At the r2SCAN level, OsAlO4 (space group I4_1md) shows a rigidity modulus of 116 GPa and an elastic modulus of 301 GPa.

At the r2SCAN level, YAlB2O6 (space group P6_3/m) shows a rigidity modulus of 72 GPa and an elastic modulus of 190 GPa.

At the r2SCAN level, cubic PbVO3 (space group Pm-3m) shows a rigidity modulus of 90 GPa and an elastic modulus of 234 GPa.

According to PBEsol, praseodymium(III) hydride (space group Pnnm) has a rigidity modulus of 42 GPa and an elastic modulus of 108 GPa.

At the r2SCAN level, monoclinic silver orthovanadate shows a rigidity modulus of 13 GPa and an elastic modulus of 37 GPa.

According to r²SCAN+rVV10, In4LiAs3 (space group R-3m) has a rigidity modulus of 18 GPa and an elastic modulus of 47 GPa.

According to PBEsol, iron digermanide (space group P4/mmm) has a rigidity modulus of 84 GPa and an elastic modulus of 210 GPa.

At the r²SCAN+rVV10 level, rock-salt lanthanum monoantimonide shows a rigidity modulus of 34 GPa and an elastic modulus of 85 GPa.

According to r2SCAN, Ti2WPt (space group Fm-3m) has a rigidity modulus of 100 GPa and an elastic modulus of 259 GPa.

According to r2SCAN, rutile TiO2 (space group P42/mnm) has a rigidity modulus of 121 GPa and an elastic modulus of 309 GPa. Experiment gives TiO2 (P42/mnm) a shear modulus of 112.04 GPa (rutile, single crystal, 298 K, Hill average from single-crystal constants, ultrasonic pulse) and a Young's modulus of 283 GPa (rutile, ceramic).

According to r2SCAN, NiTiGe (space group Pnma) has a rigidity modulus of 92 GPa and an elastic modulus of 234 GPa.

At the r²SCAN+U level, CrGeMoO6 (space group P-42_1m) shows a rigidity modulus of 124 GPa and an elastic modulus of 317 GPa.

At the r²SCAN+rVV10 level, ordered Hg0.5Zn0.5As2 (space group Pc) shows a rigidity modulus of 28 GPa and an elastic modulus of 73 GPa.

According to r²SCAN+U, MgZnFe4O8 (space group R3m) has a rigidity modulus of 79 GPa and an elastic modulus of 207 GPa.

At the r²SCAN+rVV10 level, In2AuPd (space group Cmcm) shows a rigidity modulus of 21 GPa and an elastic modulus of 59 GPa.

At the r²SCAN+U level, Cu2Ac2O5 (space group P4_2/m) shows a rigidity modulus of 49 GPa and an elastic modulus of 131 GPa.

According to r2SCAN, FeMnCeB6 (space group Pmmm) has a rigidity modulus of 194.1 GPa and an elastic modulus of 446 GPa.

At the r2SCAN level, Sn2Nb2Zr3Si (space group Ima2) shows a rigidity modulus of 70 GPa and an elastic modulus of 179 GPa.

According to r²SCAN+U+rVV10, Fe3Sb7O14Br2 (space group R3) has a rigidity modulus of 12 GPa and an elastic modulus of 33 GPa.

At the r²SCAN+rVV10 level, Tl3SrBiTe4 (space group Cm) shows a rigidity modulus of 7 GPa and an elastic modulus of 19 GPa.

According to r²SCAN+U, VFeHgO4 (space group F-43m) has a rigidity modulus of 16 GPa and an elastic modulus of 47 GPa.

According to r²SCAN+rVV10, SrGa2BiAs (space group P2/m) has a rigidity modulus of 31 GPa and an elastic modulus of 76 GPa.

At the r2SCAN level, Ni3CoFe2B3 (space group Fmmm) shows a rigidity modulus of 125 GPa and an elastic modulus of 322 GPa.

At the r2SCAN level, GaNi4FeTe2 (space group R3m) shows a rigidity modulus of 16 GPa and an elastic modulus of 44 GPa.